With r2SCAN+rVV10, we obtain for the (20-1) surface of ordered CuAlTe0.5S1.5 (C2) a specific surface energy of 0.63 J/m².
With r²SCAN, we obtain for the (103) surface of CeCu2Ge2 (I4/mmm) a specific surface energy of 1.07 J/m².
Calculations on the (101) surface of Mn5Si2 (P41212) with r²SCAN yield a specific surface energy of 1.75 J/m².
With r2SCAN+rVV10, we obtain for the (100) surface of ordered SbTe0.5S2.5 (P21/m) a specific surface energy of 0.18 J/m².
Calculations on the (10-12) surface of LuMgCuAs2 (P3m1) with r²SCAN yield a specific surface energy of 0.74 J/m².
Calculations on the (100) surface of Lu17MnAl6O36 (P1) with r²SCAN yield a specific surface energy of 1.63 J/m².
Calculations on the (10-1) surface of TiNb4C4 (C2/m) with r²SCAN yield a specific surface energy of 1.98 J/m².
With r2SCAN+D4, we obtain for the (010) surface of ScGeSe3 (Cmc21) a specific surface energy of 0.12 J/m².
Calculations on the (100) surface of SrIn2S4 (Pnma) with r2SCAN+rVV10 yield a specific surface energy of 0.77 J/m².
Calculations on the (103) surface of Ni15ZnGe4 (P4/mmm) with r²SCAN yield a specific surface energy of 2.32 J/m².
With r²SCAN, we obtain for the (121) surface of BeZnSi2As4 (I-4) a specific surface energy of 0.97 J/m².
With r²SCAN, we obtain for the (100) surface of Sr16Ge15NbO48 (Fm-3m) a specific surface energy of 1.20 J/m².
With r2SCAN+rVV10, we obtain for the (107) surface of CaY2O2 (I4/mmm) a specific surface energy of 0.87 J/m².
Calculations on the (210) surface of ordered HgSe0.875S0.125 (F-43m) with r²SCAN yield a specific surface energy of 0.26 J/m².
With r²SCAN, we obtain for the (010) surface of Mg11Zn24BeO36 (Fmm2) a specific surface energy of 1.22 J/m².
With r2SCAN+rVV10, we obtain for the (102) surface of MgGa2SnAs4 (I-42m) a specific surface energy of 0.79 J/m².
With GGA-PBEsol, we obtain for the (101) surface of YSn2 (Cmcm) a specific surface energy of 1.03 J/m².
Calculations on the (101) surface of olivine-type LiInGeO4 with r²SCAN yield a specific surface energy of 1.03 J/m².
Calculations on the (211) surface of ordered Ag2Cd0.125Zn0.875SiSe4 (I-4) with r²SCAN yield a specific surface energy of 0.40 J/m².
With r²SCAN, we obtain for the (101) surface of V2Cr2C3 (C2/m) a specific surface energy of 1.95 J/m².
With r²SCAN, we obtain for the (310) surface of WIr2 (Cmcm) a specific surface energy of 3.21 J/m².
With r²SCAN, we obtain for the (301) surface of Na2BeSnS4 (I-4) a specific surface energy of 0.42 J/m².
With r²SCAN, we obtain for the (221) surface of Si(CN2)2 (Pn-3m) (remark: may be polar) a specific surface energy of 1.23 J/m².
Calculations on the (031) surface of GdZn2 (Imma) with r²SCAN yield a specific surface energy of 1.17 J/m².